First-principles data

1. clean, distorted cubic TaN(100) surface, surface Ta atom (bonded to 5 N, and to Cl of the adsorbate; 0.7 Å below the adsorbate-free surface's top heavy atom; one of 2 alike) beside intact adsorbed TaCl5, at a coverage of 0.65/nm²: RPBE ΔSCF on r²SCAN+rVV10 geometries (remark: its lab check passed, but had no case like this; the thin slab distorts; the surface is metastable, as it has a lower form; the slab is probably too thin, so it may be 0.4 eV off; its calibration, in a metal, may not carry over) E_B(Ta 4f7/2) (E_F = 0, calibrated to one experimental line) 23.95 eV